{"formula": "4H-SiC", "case": "beryllium–chlorine defect pair (BeSi–ClC), 4H polytype, charge 0, spin 1/2, on the hexagonal site of C and the quasi-cubic site of Si, about C1 symmetry, nucleus: C with 4 Si at 1.83 to 1.90 Å, 1.83 Å from the atom with the most spin, the higher in isotropic coupling's size of 2 such", "xc": "DD-PBE0 on HSE06 geometries", "isotropic ¹³C hyperfine coupling constant [MHz]": 25.4, "b(¹³C) (where A∥ = a + 2b) [MHz]": 2.05, "∫(ρ↑ − ρ↓) dV over the atom's Voronoi cell [electrons]": 0.031}
{"formula": "C", "sg": "Fd-3m", "case": "N on C's site next to N on C's site, charge +1, spin 1/2, about D3d symmetry, nucleus: C with 4 C at 1.53 to 1.55 Å, 2.51 Å from the atom with the most spin, mean of 12 alike", "xc": "DD-PBE0 on HSE06 geometries", "isotropic ¹³C hyperfine coupling constant [MHz]": 4.28, "b(¹³C) (where A∥ = a + 2b) [MHz]": 0.87, "∫(ρ↑ − ρ↓) dV over the atom's Voronoi cell [electrons]": 0.004}